| Crystal | Space group | System | Method | Remark | Result |
|---|---|---|---|---|---|
| fluorinated anatase TiO2(101), with 5.2 terminal F and 5.2 bridging F per nm² | - | surface Ti atom (bonded to 2 F and 4 O, and to O of the adsorbate; 1.5 Å below the adsorbate-free surface's top heavy atom) beside intact adsorbed acetic acid, coverage 0.86 per nm² | r2SCAN ΔSCF on r2SCAN+rVV10 geometries | its lab check passed, but had no case like this; less sure for a transition metal in a compound | binding energy offset of the titanium 2p3/2 photoemission peak from the substrate's own peak 0.77 eV; initial-state component of the Ti 2p3/2 binding energy shift with respect to the substrate line 0.62 eV; core-hole screening contribution to the Ti 2p3/2 BE shift relative to the substrate signal 0.15 eV |
| near-interface Hf-O bond (regular, non-defective) in the HfO2/InP(001) stack with the In-terminated substrate | - | 3.0 Å into the amorphous HfO2 from interface 1, the upper cation-terminated (001) face of InP against HfO2, total charge 0, reaction: Hf-O + H2 → Hf-H + H-O | r2SCAN+rVV10 | one path at one site in one model; the bonds that change differ from those named; not checked against measurements | relative energy of the initial state (zero: separated neutral site and H2 gas molecule) 0.25 eV; saddle-point energy relative to the neutral site and H2 at infinite separation 0.77 eV; final-state energy relative to the isolated neutral site and gas-phase H2 0.37 eV |
| sapphire (aluminium oxide) | - | Rh_{Al} center, charge +1, spin 1/2, about C1 symmetry, nucleus: O with 3 Al at 1.86 to 2.01 Å and 1 Rh at 1.95 Å, 1.95 Å from the atom with the most spin | HSE06 | - | a_iso(¹⁷O) -6.72 MHz; uniaxial hyperfine constant b of the oxygen-17 nucleus (A∥ = a + 2b) -11.0 MHz; oxygen-17 quadrupole coupling constant (QCC) -4.95 MHz; nuclear quadrupole coupling asymmetry η 0.39; spin-up minus spin-down electron count in the atom's Voronoi cell 0.055 electrons; l = 0 projected spin population in the atom's PAW sphere 0.001 electrons |
| interstitial H near SiO2 on polar GaN faces | - | 1.8 Å into the amorphous SiO2 from interface 1, the Ga face, (0001), of GaN against SiO2, bonded to 1 O at charge +1, bonded to 1 Si at charge -1 | HSE06 | one site in one model; the H stays a proton, with its electrons on the stack's own atoms | total spin magnetisation in charge state 0 1 Bohr magnetons; length of the shortest bond formed by the H atom, with O, charge state 0 0.997 angstrom; IAO-based partial atomic charge on H at total charge 0 0.34 e; maximum on-site spin moment from Hirshfeld partitioning, on Si, charge state 0 0.49 Bohr magnetons |
| Ir | Fm-3m | randomly placed Ge atoms on Ir sites, 5.8 per 100 lattice sites | PBEsol | - | d_min(Ge–Ge) 2.91 angstrom; d_min(Ge–Ir) 2.57 angstrom; d_min(Ir–Ir) 2.65 angstrom |
| a bilayer of α-In2Se3-type In2Te3 (fourfold side down) in AbBcA AbBcA stacking | - | sites lettered from the bottom, anions in capitals | optB86b-vdW | not checked against measurements; rough, as the gap is nearly or fully closed; a layer's own planes slip at some shifts, so it may keep its form only by symmetry; sensitive to the choice of valence shells | interlayer spacing d (between the facing atomic planes) 4.091 angstrom |
| (Zn, Ti) co-doped layered hexagonal AlN with 8.33% Zn and 8.33% Ti on the cation sites, layers held flat | - | clamped to the wurtzite phase's (0001) plane at -1% biaxial strain, one quasi-random Al40Zn4Ti4N48 cell | LDA | not checked against measurements | relative energy (wurtzite film = 0) 400.1 meV per formula unit |
| bulk AlF3 | R-3c | etch reaction AlF3(s) + iPrOH(g) → AlF2(OiPr)(g) + HF(g) | rev-vdW-DF2//r2SCAN+rVV10 | only r2SCAN+rVV10 has a lab check's verdict | overall reaction energy, normalised to the number of atoms removed 3.28 eV |
| boron arsenide | F-43m | Fe_B at the As core of the 30° Shockley partial dislocation, Burgers vector 1/6⟨112⟩, line along ⟨110⟩, glide plane (111), core structure: glide set, with its core atoms paired along the line, one defect per 13.5 Å of line | HSE06 on r2SCAN geometries | the same calculation in r2SCAN missed its lab check in Si; the core shifts or is rebuilt, so it depends on the defects' spacing; includes the potential of a charged line, which depends on the cell | segregation energy to the dislocation with E_F at VBM + 0.12 eV, sign chosen so that positive means attraction 1.27 eV; segregation energy to the dislocation with E_F at VBM + 1.16 eV, sign chosen so that positive means attraction 1.63 eV |
| initially adsorbate-free Ru(0001) slab with O added at an areal density of 7.9 nm⁻² | - | recoil ejection of O from the surface, kick along the outward normal to the O atom, which has 3 O-Ru bonds to the surface and is outermost, 0.76 nm² cell at 0 K | r2SCAN+rVV10 on r2SCAN geometries | the same calculation in r2SCAN missed its lab check on differences between elements' cohesive energies | frozen-geometry removal energy E_rem of neutral O 5.62 eV |
| the gas-phase protolysis NiCl2 + (CH3)3CNH2 → Ni((CH3)3CNH)Cl + HCl | - | - | PW6B95-D3(BJ)//ωB97X-D3(BJ) | the same calculation in ωB97M-V missed its lab check on transition metals' reaction enthalpies | enthalpy of reaction at 298 K 57.5 kJ/mol |
| elementary step SiF2N(CH3)2(ad) → N(CH3)2(ad) + SiF2(ad) on HfSi(210) terminated by Si atoms (axis order b < c < a) | - | - | harmonic transition-state theory on r2SCAN+rVV10//rev-vdW-DF2 | the same calculation in rev-vdW-DF2 missed its lab check on barriers | log10(k_f/s⁻¹) at 200 °C 5.1; log10(k_f/s⁻¹) at 300 °C 6.6; log10(k_f/s⁻¹) at 400 °C 7.7; log10 of the backward rate constant in site⁻¹ s⁻¹ at 300 °C and unit coverages 11.2 |